Calculated properties

Compound	System	Method	Remark	⁷³Ge isotropic HF parameter a [MHz]	⁷³Ge axial hyperfine parameter b (defined by A∥ = a + 2b) [MHz]
germanium-I	Ga-vacancy complex (Ga_Ge–V_Ge), at the measured lattice, charge 0, spin 1/2, about Cs symmetry, nucleus: Ge with 3 Ge at 2.48 to 2.53 Å, 3.58 Å from the atom with the most spin, mean of 2 alike	HSE06 hybrid DFT	sensitive to the k-mesh; rough, as it's sensitive to the k-mesh; the isotropic part lacks core polarization	-43.8	-1.90